DFT results

Formula & Space group & System & Functional & Remark & Result & experimental value \\
\hline
ordered Nb0.5Ta0.5S2 & No. 10 & at p = 1 GPa & LDA & - & density of states within about 0.2 eV of the Fermi energy 0.498 states/eV per atom & - \\
NiO3Y & No. 167 & - & PBEsol & - & density of states within about 0.2 eV of the Fermi energy 0.398 states/eV per atom & - \\
AsFe2I & No. 187 & with the lattice vectors of Fe2AsBr & PBEsol & - & density of states within about 0.2 eV of the Fermi energy 0.933 states/eV per atom; mean carrier speed at the Fermi energy 1.859 10⁵ m/s; spin polarization P close to the Fermi level -56.62 %; maximum local spin moment 1.722 μ_B & - \\
Ga4N3As & Pmm2 & - & r2SCAN & doubtful: the k-mesh, or the interpolation on it, may be too coarse & density of states within about 0.2 eV of the Fermi energy 0.076 states/eV per atom & - \\
ordered Zr0.25Hf0.75Si & No. 25 & at p = 12 GPa & PBE & - & density of states within about 0.2 eV of the Fermi energy 0.398 states/eV per atom & - \\
Ni3Cu3Sn2 & R3m & - & PBEsol & - & density of states within about 0.2 eV of the Fermi energy 0.455 states/eV per atom & - \\
AsOSbZn & No. 129 & at p = 12 GPa & LAK & - & density of states within about 0.2 eV of the Fermi energy 0.048 states/eV per atom & - \\
AlCu & No. 123 & - & PBE & - & density of states within about 0.2 eV of the Fermi energy 0.317 states/eV per atom & - \\
O6RuSnSr2 & No. 87 & +1.6% (001) biaxial strain & PBEsol & - & density of states within about 0.2 eV of the Fermi energy 0.445 states/eV per atom; spin polarization P close to the Fermi level -99.44 %; maximum local spin moment 1.384 μ_B; energy difference ΔE with respect to the unstrained lattice 4.761 meV atom⁻¹; mean in-plane stress (negative in compression) 4.148 GPa & - \\
CoFe & No. 221 & - & rSCAN & - & density of states within about 0.2 eV of the Fermi energy 0.378 states/eV per atom; mean carrier speed at the Fermi energy 5.559 10⁵ m/s; spin polarization P close to the Fermi level -26.53 %; maximum local spin moment 3.042 μ_B & ordered moment 3 μB (CuZn type, for Fe, ordered state) \\
NbSSe & No. 164 & - & GFN1-xTB (tight binding) & - & density of states within about 0.2 eV of the Fermi energy 1.517 states/eV per atom & - \\
Se5V2 & No. 139 & at p = 2 GPa & revPBE & - & density of states within about 0.2 eV of the Fermi energy 0.750 states/eV per atom & - \\